- manganese cobalt arsenide MnCoAs (No. 62): DFT-r2SCAN spin polarisation of the current 14 %, lowest plasma frequency of any direction 1.20 eV, highest plasma frequency of any direction 1.47 eV, resistivity times mean free path 60.7 10⁻¹⁶ Ω m², resistivity times mean free path, along the best axis 50.0 10⁻¹⁶ Ω m², resistivity times mean free path, along the worst axis 72.6 10⁻¹⁶ Ω m²